Computed values

Within HSE06, tetragonal PtS (platinum(II) sulfide) (P42/m) (+1.5% [100]/[001] shear strain) is found to have an average nearest-neighbor distance of 2.316 Å, a min. S–1NN distance of 2.303 Å and a distance from S to its farthest first-shell neighbor of 2.348 Å.
monoclinic InYSe2 (C2/c) (same cell size and shape as InBiSe2) was studied in r2SCAN, where its average nearest-neighbor distance equals 2.876 Å and its Y-site bond length averaged over the 2 nearest neighbours equals 2.821 Å.
Within r2SCAN, Ta2Ge (I4/mmm) (on the lattice of Ta2Sn) is found to have an average nearest-neighbor distance of 2.923 Å and a Ge-site bond length averaged over the 10 nearest neighbours of 2.944 Å.
monoclinic SO3 (sulfur trioxide) (P21/c) (+2.25% [001]/[010] shear strain) was studied in r2SCAN+D3(BJ), where its average nearest-neighbor distance equals 1.458 Å, its min. O–1NN distance equals 1.401 Å and its distance from O to its farthest first-shell neighbor equals 1.630 Å.
A sheet of Hf2SSe3 was studied in r2SCAN, where its average nearest-neighbor distance equals 2.604 Å, its thickness excluding van der Waals radii equals 3.142 Å, its unit-cell edge length a equals 3.734 Å, its lattice parameter b equals 6.464 Å and its Hf-site bond length averaged over the 6 nearest neighbours equals 2.638 Å.
Within r2SCAN, Cu3Ni3Cd2 (Pmmm) (on the lattice of Pt3Ni3Cd2) is found to have an average nearest-neighbor distance of 2.701 Å and a Cu-site bond length averaged over the 12 nearest neighbours of 2.744 Å.
Within HSE06, rhombohedral Cd2InSbO6 (R3) (+2.25% strain along [0001], no Poisson relaxation) is found to have an average nearest-neighbor distance of 2.063 Å, a min. Sb–1NN distance of 1.991 Å and a distance from Sb to its farthest first-shell neighbor of 2.020 Å.
Within r2SCAN, Cd3BiCl3 (Pm) is found to have an average nearest-neighbor distance of 2.591 Å, a unit-cell edge length a of 6.642 Å, a lattice parameter b of 4.817 Å, a lattice parameter c of 7.293 Å and a ∠(a, c) of the conventional cell of 102.2 °.